DFT-PBEsol run on KNaIn2Si2 (space group P4mm, tetragonal) finished: shear modulus (Hill average) = 11.74 GPa, Young's modulus (Hill average) = 31.07 GPa, elastic constant C11 = 51.73 GPa, elastic constant C12 = 34.50 GPa, elastic constant C13 = 16.16 GPa, elastic constant C33 = 38.10 GPa
SevenNet-l3i5+D3(BJ) (machine-learned potential) run on Sr2OsO6 (space group P-3) finished: shear modulus (Hill average) = 32.33 GPa, Young's modulus (Hill average) = 86.45 GPa, elastic constant C11 = 148.7 GPa, elastic constant C12 = 62.97 GPa, elastic constant C13 = 59.72 GPa, elastic constant C33 = 134.7 GPa
DFT-PBEsol run on BaYNO (space group P4/mmm, tetragonal) finished: shear modulus (Hill average) = 65.97 GPa, Young's modulus (Hill average) = 165.0 GPa, elastic constant C11 = 228.0 GPa, elastic constant C12 = 90.04 GPa, elastic constant C13 = 55.92 GPa, elastic constant C33 = 157.7 GPa
rVV10 run on TiPt2S3Se3 (space group Cm, monoclinic) finished: shear modulus (Hill average) = 23.56 GPa, Young's modulus (Hill average) = 59.91 GPa, Poisson's ratio (Hill average) = 0.271, hole mass (harmonic mean over directions) = 0.731 m_e
DFT-PBEsol run on MoSbAs (space group Cmc2_1, orthorhombic) finished: shear modulus (Hill average) = 79.29 GPa, Young's modulus (Hill average) = 198.8 GPa, Poisson's ratio (Hill average) = 0.253, longitudinal speed of sound in a polycrystal = 5.300 km/s, transverse speed of sound in a polycrystal = 3.047 km/s, elastic Debye temperature = 377.8 K
PET-OMAD-S (machine-learned potential) run on ScPdAs (space group F-43m, cubic) finished: shear modulus (Hill average) = 39.74 GPa, Young's modulus (Hill average) = 107.1 GPa, elastic constant C11 = 147.4 GPa, elastic constant C12 = 102.0 GPa, elastic constant C44 = 57.79 GPa, Poisson's ratio (Hill average) = 0.348
PET-MAD-S 1.6 (machine-learned potential) run on SrPtZn (space group P4/nmm, tetragonal) finished: shear modulus (Hill average) = 24.07 GPa, Young's modulus (Hill average) = 63.14 GPa, elastic constant C11 = 92.24 GPa, elastic constant C12 = 29.88 GPa, elastic constant C13 = 47.86 GPa, elastic constant C33 = 68.13 GPa
PET-MAD-S 1.6 (machine-learned potential) run on K2Ga2S2TeSe (space group Pm, monoclinic) finished: shear modulus (Hill average) = 7.39 GPa, Young's modulus (Hill average) = 18.60 GPa, Poisson's ratio (Hill average) = 0.258, longitudinal speed of sound in a polycrystal = 2.712 km/s, transverse speed of sound in a polycrystal = 1.548 km/s, elastic Debye temperature = 159.9 K
MACE-MPA-0 (machine-learned potential) run on Al3B2P4Sb (space group R3m, rhombohedral) finished: shear modulus (Hill average) = 23.21 GPa, Young's modulus (Hill average) = 63.57 GPa, elastic constant C11 = 106.0 GPa, elastic constant C12 = 53.54 GPa, elastic constant C13 = 74.74 GPa, elastic constant C33 = 130.2 GPa
Stillinger-Weber (force field) run on Cd4Hg2STe5 (space group P3m1, trigonal) finished: shear modulus (Hill average) = 19.37 GPa, Young's modulus (Hill average) = 50.92 GPa, elastic constant C11 = 74.72 GPa, elastic constant C12 = 33.65 GPa, elastic constant C13 = 29.73 GPa, elastic constant C33 = 75.79 GPa
MACE-MPA-0 (machine-learned potential) run on VTiTaO6 (space group P4_2nm, tetragonal) finished: shear modulus (Hill average) = 88.59 GPa, Young's modulus (Hill average) = 231.4 GPa, elastic constant C11 = 253.6 GPa, elastic constant C12 = 165.1 GPa, elastic constant C13 = 145.9 GPa, elastic constant C33 = 391.3 GPa
SevenNet-l3i5 (machine-learned potential) run on Na3CdF6 (space group R3, rhombohedral) finished: shear modulus (Hill average) = 14.25 GPa, Young's modulus (Hill average) = 38.01 GPa, elastic constant C11 = 61.47 GPa, elastic constant C12 = 34.30 GPa, elastic constant C13 = 29.13 GPa, elastic constant C33 = 43.53 GPa